Simulation summary

HSE06 run on hexagonal Br3KNi in No. 194 finished: computed minimum direct band gap = 3.59 eV
r²SCAN+rVV10 run on monoclinic C2H6ONCl in No. 11 finished: shortest H–N distance = 1.02 Å, shortest H–O distance = 1.02 Å, shortest C–H distance = 1.09 Å, shortest C–N distance = 1.30 Å, shortest H–Cl distance = 1.88 Å
r2SCAN run on orthorhombic Ag4Au4Sr3 in No. 71 finished: width of the hyperbolic region = 0.00 eV, interband ε2 averaged over 800–2500 nm = 29
r2SCAN run on orthorhombic AlLa2 in No. 62 finished: plasma frequency ωp = 2.09 eV, vF,rms = 2.68 ×10⁵ m/s, ρλ = 31.9 ×10⁻¹⁶ Ω m², smallest intraband plasma frequency = 1.72 eV, largest principal plasma frequency = 2.35 eV, electrical resistivity times electron mean free path (ρ·λ) for transport along the best axis = 26.0 ×10⁻¹⁶ Ω m²
r²SCAN+rVV10 run on rhombohedral LuPo2Rb in No. 166 finished: shortest Lu–Po distance = 3.13 Å, shortest Rb–Po distance = 3.67 Å
r²SCAN+U run on orthorhombic MnO6PSb in No. 60 finished: effective mass of electrons = 0.50 mₑ
r2SCAN run on tetragonal CaGa2IrRu in No. 129 finished: Ca 3d projected DOS at the Fermi level (states/eV per Ca atom) = 0.17, Ru 4d projected DOS at the Fermi level (states/eV per Ru atom) = 0.88, Ir 5d projected DOS at the Fermi level (states/eV per Ir atom) = 0.37, Ga 4s projected DOS at the Fermi level (states/eV per Ga atom) = 0.049, Ga 4p projected DOS at the Fermi level (states/eV per Ga atom) = 0.27
r2SCAN run on orthorhombic H4NiRa in No. 63 finished: formation energy = -0.34 eV per atom